DFT results

With harmonic transition-state theory on RPBE//rev-vdW-DF2, we obtain for the dissociation of adsorbed MoCl4 into adsorbed MoCl3 and Cl on Si-precovered Mo(321) (5.4 Si atoms per nm²) (1.11 nm² cell) (remark: may be too fast, as any rise to the separated fragments isn't counted) a common logarithm of the reaction probability per molecule striking the surface from the gas at 300 °C of 0.0.
With harmonic transition-state theory on rev-vdW-DF2, we obtain for the N2H4* → NH2NH* + H* step on the (10-15) facet of Ru precovered with 0.6 p-cymene per nm² (1.69 nm² cell, cymene: p-cymene) (remark: this method missed its lab check on clean surfaces' barriers; the search may have missed a lower arrangement of the layer; any barrier to entering the layer is left out) a decadic logarithm of the reactive sticking coefficient at 300 °C in the absence of blocking by the layer of 0.0.
Calculations on the reaction IrCp(CO)2* → IrCp(CO)* + CO* on Ir(211) precovered with 5.5 H per nm² (1.82 nm² cell) with harmonic transition-state theory on optB88-vdW//rev-vdW-DF2 (remark: the same calculation in rev-vdW-DF2 missed its lab check on clean surfaces' barriers; may be too fast, as any rise to the separated fragments isn't counted) yield a decadic logarithm of the reactive sticking coefficient at 300 °C in the absence of blocking by the layer of 0.0.